WMoTe4, sheet, +4% biaxial strain in its plane by GGA-PBEsol -> workfunction 4.7 eV
NbS2, sheet by GGA-PBEsol -> workfunction 5.4 eV
VSnSe4, sheet by r²SCAN -> workfunction 5.7 eV
WSe2, sheet by r²SCAN -> workfunction 5.2 eV
ordered CdSe0.5Te0.5, isolated sheet by DFT-LDA (remark: doubtful) -> workfunction 5.2 eV
NbWMo2S5Se3, sheet, -2% biaxial strain in its plane by GGA-PBE (remark: doubtful) -> workfunction 5.5 eV
Cr3CoS4Br4, isolated sheet by GGA-PBEsol -> workfunction 5.7 eV
Sr2CuO2I2, isolated sheet, +1% biaxial strain in its plane by PBE+D3(BJ) -> workfunction 6.0 eV
SiGeS2Se2, isolated sheet by PBE+D3(BJ) (remark: doubtful) -> workfunction 5.5 eV
chromium ditelluride (CrTe2), isolated sheet, +4% uniaxial strain in its plane, at right angles to a shortest lattice vector by GGA-PBE -> workfunction 5.1 eV
CoCrS2Br2, sheet, -1.6% biaxial strain in its plane by GGA-PBEsol (remark: doubtful) -> workfunction 5.4 eV
HfSTe, isolated sheet by LDA+SOC -> workfunction 4.9 eV